DFT results

With r2SCAN+rVV10, we obtain for an initially uncovered monoclinic-phase WO₃ (001) facet following adsorption of 1.8 HBr per square nanometre (A = 1.08 nm² per surface cell) (remark: from a provisional projection) a mean ICOHP for Br-W pairs where the added Br binds to 1 W of -4.26 eV and an average covalent bond order ICOBI between Br and W for newly added Br bonded to 1 W of 0.82.